First-principles data

With PET-OMat-S (machine-learned potential), we obtain for SnCe6Mg (space group No. 123) a bulk modulus of 35 GPa.

Calculations on a neutral vacant tin site (Va_Sn) (site 1 of 3) in Sn3GeSSe7 (space group No. 156) (48-atom simulation cell, with respect to the elemental phases) with DFT-LDA yield a defect formation energy of 2.15 eV.